{"compound": "hcp Y", "space_group": "P63/mmc", "method": "DFT-PBEsol", "elastic-constant Debye temperature TD [K]": 249.1, "observed": "Debye temperature 248 K (calorimetric)"}